Calculated properties

At the PBE0-D3(BJ)/SMD//B3LYP-D4 level, the aqueous oxidation of the Si-H bond of Si-H at a corner of a ten-atom cage cut from silicon and capped with H, as on a (111) face (a cluster model of silicon) by ClO⁻ (3 further explicit waters, etchant at 1 mol/L, multistep oxidation) (remark: this method missed its lab check; only the oxidant's O transfer was searched, and its Cl transfer may be much faster) shows a Gibbs free energy barrier at 25 °C (largest rise from the reactants or any preceding minimum) of 76.4 kJ/mol and a decadic logarithm of the Eyring–Polanyi rate per bond in s⁻¹ at 25 °C with etchant at 1 mol dm⁻³ of -0.6.
According to HSE06, a pair made of a substitutional arsenic impurity at the germanium site and the germanium vacancy in rutile GeO2 (charge -2, spin 1/2, about C1 symmetry, nucleus: O with 3 Ge at 1.87 to 1.91 Å, 2.67 Å from the atom with the most spin) has a Np↑ − Np↓ in the atom's PAW sphere of 0.014 electrons.